Simulation summary

Within HSE06 defect energies in mass action, a 4H-SiC crystal grown in hydrogen (10^−1 bar, 2000 °C, anion share 1) with Al incorporated at 10^20.25 cm⁻³ and then heat-treated at 1200 °C (remark: hydrogen from H2 or its compound with the anion, whichever gives it the lower chemical potential) is found to have a log10 hole carrier concentration (cm-3) of 19.29, a base-10 logarithm of the compensating charge per cubic centimeter of 17.55 and a supersaturation of the dopant of 0.147 eV.

calcium-doped CuScO₂ with a dopant concentration of 10^18 cm⁻³, annealed at 400 °C after growth at 1100 °C, an anion share of 0, a copper share of 1 and a hydrogen partial pressure of 10^−1 bar was studied in VASP (PBEsol with hybrid band edges) (remark: hydrogen from H2 or its compound with the anion, whichever gives it the lower chemical potential), where its log10 hole carrier concentration (cm-3) equals 17.75 and its supersaturation of the dopant equals -0.645 eV.